Calculations on Y2Pt6Ga (C2/m) with r²SCAN yield an optical absorption per unit volume of a small spherical particle in water between 400 and 700 nm of 14 μm²/μm³ and an optical absorption per unit volume of a small spherical particle in water between 700 and 1350 nm of 4.1 μm²/μm³.

Calculations on TiN (R3m) with r²SCAN yield an optical absorption per unit volume of a small spherical particle in water between 400 and 700 nm of 21 μm²/μm³ and an optical absorption per unit volume of a small spherical particle in water between 700 and 1350 nm of 3.8 μm²/μm³.

Calculations on AlGa6 (P4/nbm) with r²SCAN yield an optical absorption per unit volume of a small spherical particle in water between 400 and 700 nm of 4.3 μm²/μm³ and an optical absorption per unit volume of a small spherical particle in water between 700 and 1350 nm of 1.5 μm²/μm³.

Calculations on Zr2C (R-3m) with r²SCAN yield an optical absorption per unit volume of a small spherical particle in water between 400 and 700 nm of 19 μm²/μm³ and an optical absorption per unit volume of a small spherical particle in water between 700 and 1350 nm of 6.9 μm²/μm³.

With r²SCAN, we obtain for Ir4VTa3 (P2/m) an optical absorption per unit volume of a small spherical particle in water between 400 and 700 nm of 8.5 μm²/μm³ and an optical absorption per unit volume of a small spherical particle in water between 700 and 1350 nm of 6.5 μm²/μm³.

With r²SCAN, we obtain for AuSc3N (C2/c) an optical absorption per unit volume of a small spherical particle in water between 400 and 700 nm of 16 μm²/μm³ and an optical absorption per unit volume of a small spherical particle in water between 700 and 1350 nm of 7.6 μm²/μm³.

With r²SCAN+rVV10, we obtain for ZrScSb2 (R-3m) an optical absorption per unit volume of a small spherical particle in water between 400 and 700 nm of 13 μm²/μm³ and an optical absorption per unit volume of a small spherical particle in water between 700 and 1350 nm of 8.0 μm²/μm³.

Calculations on RhHf2Si2 (P4/mbm) with r²SCAN yield an optical absorption per unit volume of a small spherical particle in water between 400 and 700 nm of 10 μm²/μm³ and an optical absorption per unit volume of a small spherical particle in water between 700 and 1350 nm of 3.5 μm²/μm³.

Calculations on Mg3PdSn (Pmma) with r²SCAN yield an optical absorption per unit volume of a small spherical particle in water between 400 and 700 nm of 12 μm²/μm³ and an optical absorption per unit volume of a small spherical particle in water between 700 and 1350 nm of 4.0 μm²/μm³.

With r²SCAN, we obtain for Ga2Mn6C (P4/mmm) an optical absorption per unit volume of a small spherical particle in water between 400 and 700 nm of 14 μm²/μm³ and an optical absorption per unit volume of a small spherical particle in water between 700 and 1350 nm of 5.3 μm²/μm³.

Calculations on TiCoPd2 (P4/mmm) with r²SCAN yield an optical absorption per unit volume of a small spherical particle in water between 400 and 700 nm of 9.3 μm²/μm³ and an optical absorption per unit volume of a small spherical particle in water between 700 and 1350 nm of 2.2 μm²/μm³.

With r²SCAN, we obtain for Y5GeS4 (I4/m) an optical absorption per unit volume of a small spherical particle in water between 400 and 700 nm of 20 μm²/μm³ and an optical absorption per unit volume of a small spherical particle in water between 700 and 1350 nm of 25 μm²/μm³.

Calculations on Ba2In4Ga3Bi (P-4m2) with r²SCAN yield an optical absorption per unit volume of a small spherical particle in water between 400 and 700 nm of 13 μm²/μm³ and an optical absorption per unit volume of a small spherical particle in water between 700 and 1350 nm of 4.2 μm²/μm³.

Calculations on Y2Co5B4 (Fmmm) with r²SCAN yield an optical absorption per unit volume of a small spherical particle in water between 400 and 700 nm of 18 μm²/μm³ and an optical absorption per unit volume of a small spherical particle in water between 700 and 1350 nm of 4.6 μm²/μm³.

With r²SCAN, we obtain for AlGa2Pt4La (R-3m) an optical absorption per unit volume of a small spherical particle in water between 400 and 700 nm of 23 μm²/μm³ and an optical absorption per unit volume of a small spherical particle in water between 700 and 1350 nm of 3.4 μm²/μm³.

With r²SCAN, we obtain for Al2Cu2Pd2ZrHf (P-4m2) an optical absorption per unit volume of a small spherical particle in water between 400 and 700 nm of 17 μm²/μm³ and an optical absorption per unit volume of a small spherical particle in water between 700 and 1350 nm of 5.4 μm²/μm³.